First-principles data

[PBEsol] chromium tantalum carbide CrTaC2 (P4/mmm, no. 123) (remark: without LO-TO splitting): highest phonon wavenumber at q = 0 (without LO–TO splitting) = 674 cm^-1